Calculated properties

Formula & Symmetry & Case & Method & Remark & Result \\
\hline
wurtzite AlN & P6$_{3}$mc & $\mathrm{V_{N}}$-$\mathrm{Si_{Al}}$, q = -1, point group Cs & HSE06 at r2SCAN's lattice & - & mean distance from Si to 3 N neighbours (for the defect's Si) 1.846 Å \\
Bi at an W site in a-WSi$_{2}$ & - & unweighted average over sites & RPBE on r2SCAN geometries & not checked against measurements; a learned potential made the glass & substitution energy (against bulk Bi and bulk W) 3.64 eV \\
a shorted capacitor of polar (Pca21) Hf0.5Zr0.5O2 (001) between Hf-ended HfN(111) electrodes & - & 8 cation planes thick, ordered alloy, rock-salt HfN strained to fit the film, abrupt single-domain model, polarization counted from cubic fluorite, polarized from bottom to top, with one O moved from the film's outermost layer into the electrode at the top interface, one per 79 Å², neutral cell & r2SCAN+rVV10 & not checked against measurements; the electrode is strained by up to 5.3%; the film became distorted at an interface & distance from the emptied site to the nearest Zr (after relaxation) 1.95 Å; distance from the emptied site to the nearest O (after relaxation) 2.25 Å; distance from the emptied site to the nearest Hf (after relaxation) 2.04 Å; distance from the moved O to the nearest N (after relaxation) 2.16 Å; distance from the moved O to the nearest Hf (after relaxation) 1.95 Å \\
F diffusion along the Σ11 (113)[1-10] symmetric tilt grain boundary in bcc Mo & - & - & PBEsol & the same calculation in r2SCAN missed its lab check & energy of the substitutional F above the most stable state of F there 0.67 eV; energy of the interstitial F above the most stable state of F there 0.00 eV \\
the gas-phase reaction Ta(CF3)F4 → Ta(CF3)F3 + F & - & - & a collision-limit estimate on r2SCAN-D4//PBE0-D3(BJ) & not checked against measurements & log10 of an upper bound on the high-pressure rate constant in s⁻¹ (200 °C) -47.3; log10 of an upper bound on the high-pressure rate constant in s⁻¹ (300 °C) -36.0; log10 of an upper bound on the high-pressure rate constant in s⁻¹ (400 °C) -28.1 \\
amorphous In-Ga oxide (In:Ga = 1:2) & - & Ga atom (bonded to 4 O; 3.49 Å from the defect) at interstitial H (charge -1; as a hydroxyl; nearest metals Ga at 2.5 Å, Ga at 2.6 Å, In at 2.6 Å, Ga at 2.8 Å and In at 2.8 Å) & r2SCAN & such values missed their lab check; a learned potential made the glass; metals trap two of the electrons, and in HSE06 such forms are almost never as stable as charge +1; includes a lasting rearrangement of the glass & quadrupole coupling C_Q of ⁷¹Ga 24.1 MHz; field-gradient asymmetry η 0.51 \\
clean TiN(100) surface & - & Ta atom (in Cl4Ta; bonded to 4 Cl, and to N of the surface) of the adsorbed product of the step TaCl5 → TaCl4* + Cl*, adsorbed at a surface density of 0.86 × 10¹⁴ per cm² & RPBE ΔSCF on r2SCAN+rVV10 geometries & its lab check passed, but had no case like this; its calibration, in a metal, may not carry over; the product may have lower forms; less sure for a transition metal in a compound & core-level Ta 4f7/2 binding energy (from the Fermi level, calibrated to one measured line) 23.76 eV \\
wurtzite GaN & P6$_{3}$mc & $\mathrm{H_{i}}$-$\mathrm{F_{N}}$, total magnetization (μB): 0 for q = +3, 1 for q = +2 & r2SCAN & one charge is never the lowest (negative U); the pair isn't bound at some charges; one vibration describes it poorly; such values missed their lab check & Huang Rhys factor (charge +3, from the geometry of charge +2) 37; effective phonon energy (charge +3, along the +3/+2 configuration coordinate) 29 meV; effective phonon energy (charge +2, along the +3/+2 configuration coordinate) 26 meV; emission width at 0 K (hole capture at charge +2) 0.47 eV \\
zircon (ZrSiO$_{4}$) & - & $\mathrm{V_{O}}$-$\mathrm{F_{O}}$, charge +3, atom: O with 2 Si at 1.69 to 1.72 Å and 2 Zr at 2.38 to 2.53 Å, 1.7 Å from the defect & r2SCAN ΔSCF & such values missed their lab check & core-level O 1s binding-energy shift (relative to the perfect crystal) 2.91 eV; initial-state part of the O 1s shift (relative to the perfect crystal) 2.67 eV; final-state (screening) part of the O 1s shift (relative to the perfect crystal) 0.24 eV \\
4H-SiC & - & $\mathrm{Nb_{C}}$ center, 2a site, 4-fold coordinated by Si, average neighbour distance 1.89 Å, at the chemical potentials giving the lowest formation energy, μ_Nb = -1.08 eV and μ_C = -0.33 eV referenced to the elements & r2SCAN with HSE06 band edges & not converged with the cell's size; the defect may not keep this charge in a larger cell; an unsure finite-size correction; not checked against measurements & formation energy with Fermi level at valence band top (charge +5) 6.48 eV; formation energy with Fermi level at valence band top (charge +4) 5.71 eV \\
CuAu-I ordered In$_{0.5}$Ga$_{0.5}$As & - & $\mathrm{In_{As}}$ center, In and Ga in alternate (001) planes (the real alloy is mostly random), charge +2, atom: As with 2 Ga at 2.50 to 2.51 Å and 2 In at 2.62 to 2.69 Å, 4.1 Å from the defect & r2SCAN ΔSCF & such values missed their lab check; the ground state's spin is unsure; one k-point can split like atoms by about 0.3 eV & core-level As 3d binding-energy shift (relative to the perfect crystal) 0.51 eV; initial-state part of the As 3d shift (relative to the perfect crystal) 0.66 eV; final-state (screening) part of the As 3d shift (relative to the perfect crystal) -0.15 eV \\
step SiH$_{3}$CH$_{3}$* → SiH$_{2}$CH$_{3}$* + H* on EtCp-precovered NiSi(111) (Ni/Si termination, 1.9 EtCp nm⁻²) & - & 1.54 nm² surface supercell & RPBE//rev-vdW-DF2 & no saddle was found on the path; it binds differently on the clean surface; the clean surface's cell may differ in width; the top lies below the separated reactants or products & energy of the proposed path's top less that on the clean surface, both relative to the gas -0.07 eV \\